DFT results

crystal; symmetry; method; static relative permittivity; lab value
monoclinic Co2(AsO4)Cl; P2_1/m, #11; r²SCAN+U and HSE06; 7.2; -
monoclinic Nd(HF)(BF4)2F; P2_1/m, #11; r2SCAN; 5.5; -
cubic K3OBr; Pm-3m, #221; r²SCAN and r²SCAN+rVV10; 10.8; -
Hf2Pd2InSb; I-42d; r2SCAN; 22.6; -
orthorhombic Ag2SbBS4; Pmn2_1, #31; r2SCAN; 24.1; -
layered antiperovskite Li7O2Br3; I4/mmm; r2SCAN; 12.2; -
K3TaF8; P63mc; r2SCAN; 5.9; -
orthorhombic Ba(NO3)Cl; Pnma, #62; r2SCAN; 8.7; -
tetragonal lithium manganese arsenide (LiMnAs); P4/nmm, #129; r²SCAN and HSE06; 11.1; -
triclinic Fe2CrTi3(PO4)6; P1, #1; r²SCAN+U and PBEsol+U; 10.2; -
NaLuP2S6; P-1; r2SCAN; 10.0; -
monoclinic Cu2ZnSiSe2S2; C2, #5; r2SCAN; 9.8; -
monoclinic zinc vanadium molybdenum oxide (ZnVMoO4); C2/c, #15; r²SCAN+U and HSE06; 11.7; -
orthorhombic silver tricyanomethanide (AgC4N3); Ima2, #46; r²SCAN and r²SCAN+rVV10; 5.8; -
delta-YDS; Pnma, #62; r2SCAN; 9.7; -
gamma′-GaSe; R-3m; r²SCAN and r²SCAN+rVV10; 9.1; GaSe (ε, P-6m2): static permittivity 9.54 (in the basal plane, infrared reflectivity)
orthorhombic Ge(PO4)F; Pnma, #62; r2SCAN; 7.4; -
rhombohedral Ag3TaSe3S; R3m, #160; r²SCAN and r²SCAN+rVV10; 5.4; -
monoclinic KErP2S7; P2_1/c, #14; r2SCAN; 8.5; -
monoclinic Ba2Zn2P2O; C2/m, #12; r2SCAN; 21.6; -
monoclinic calcium nickel oxide (CaNi2O4); P2/c, #13; r²SCAN+U and HSE06; 9.9; -
monoclinic NiTi(PO4)2; P2_1/m, #11; r²SCAN+U and HSE06; 9.0; -
ZnMn2GeO6; R3; r²SCAN+U and HSE06; 15.6; -
NiTiTeO6; P-31c; r²SCAN+U and HSE06; 15.3; -